DFT results

With r2SCAN+rVV10, we obtain for an In atom (bonded to 3 Cl, and to O of the surface) of intact adsorbed InCl3 on Si(100)-(2×1), with one OH and one H on each dimer, and every OH on the same side of the row (coverage 0.85 per nm²) (remark: the surface is metastable, as it has a lower form) a smallest bond length d(In–Cl) of 2.32 Å, a largest bonded In–Cl distance of 2.36 Å, a length of the In-O bond to the substrate of 2.17 Å and a height above the topmost non-hydrogen atom of the adsorbate-free surface of 1.7 Å.